Q: What does PBEsol on HSE06 geometries give for a chromium-on-tin substitution in rutile tin(IV) oxide (charge +1, spin 1/2, about D2h symmetry, nucleus: Sn with 6 O at 2.05 to 2.15 Å, 3.69 Å from the atom with the most spin, mean of 4 alike) (remark: the ground state is unsure; the isotropic part lacks core polarization)?
A: The isotropic ¹¹⁹Sn hyperfine coupling constant A<sub>iso</sub> is -31.8 MHz and the axial component b of the tin-119 hyperfine tensor (A∥ = A<sub>iso</sub> + 2b) is -1.13 MHz.